First-principles data

Ga3RhCa2 [P63/mmc] by r²SCAN → real part of the relative permittivity at 633 nm 2.2, ε_2 at 633 nm 21
Ba6Au5Sb [Immm] by r²SCAN → real part of the relative permittivity at 633 nm -1.3, ε_2 at 633 nm 10